Computed values

| formula | space group | theory | remark | ΔH_mix relative to NbS2 (P63/mmc) and VS2 (P63/mmc) [meV atom⁻¹] |
|---|---|---|---|---|
| Nb3VS8 | Imm2 | r²SCAN+D3(BJ) | doubtful: the reference from which the result counts may be unsound | -1.674 |